First-principles data

## am-InGaZnO₄, O atom (bonded to 2 Ga and 1 Zn; 2.72 Å from the defect) at an O vacancy holding one H (charge -1; as H on metal; the missing O was bonded to 2 Ga and 1 Zn; nearest metals Ga at 1.9 Å, Zn at 2.5 Å, Ga at 2.9 Å, Ga at 3.1 Å and In at 3.6 Å)
r2SCAN results
remark: such values missed their lab check; a learned potential made the glass; metals trap two of the electrons, and in HSE06 such forms are almost never as stable as charge +1; includes a lasting rearrangement of the glass
¹⁷O quadrupole coupling C_Q (eQV_zz/h): 6.04 MHz
asymmetry parameter η of the electric field gradient tensor: 0.49